Calculated properties

Crystal; Case; Method; Remark; Surface energy per unit area (mean of both faces, relative to the crystal and free NH3 at 0 K) [J m-2]; Relative energy ΔE taking the bulk m-phase (P21/c) and isolated NH3 at 0 K as zero [meV per cation]; E_rel of the parent crystal (reference: bulk monoclinic P21/c) [meV per cation]; E(products) − E(reactants) per pair of charges put on the faces when the bare slab takes up NH3 [eV]
isolated slab with 5 metal-atom layers built from bulk ferroelectric Pca21 HfO2 in the (111) orientation; polarization along c, 1 NH2⁻ adsorbed on the positive surface and 1 H⁺ on the negative surface per 45 Å² cell; r2SCAN on r2SCAN+rVV10 geometries; not checked against measurements; 1.1; 382.9; 61.7; -1.996